Calculated properties

PBEsol gives diffusion of the O self-interstitial along the Σ13 (510)[001] symmetric tilt grain boundary in rock-salt MgO (with charge 0) (remark: the same calculation in r2SCAN missed its lab check; not relaxed in its magnetic state) a segregation energy relative to the same defect in bulk MgO (negative = favourable) of -2.03 eV. r2SCAN predicts that vacancy-mediated vanadium diffusion in AlSc (space group Pm-3m) (replacing scandium, with a scandium-site vacancy as its partner) (remark: not checked against measurements) has a solute–vacancy binding enthalpy at 0 K (positive when the pair is bound) of 0.16 eV.